Sr3PbSeS3 (Pm-3m), carriers: electrons | HSE06 | smallest HSE06 direct gap between the first and second conduction bands near the band edge (up to 5 eV): 1.45 eV
CuFeSe2 (copper iron selenide) (P-4m2, #115) | r2SCAN | theoretical bandgap energy: 0.39 eV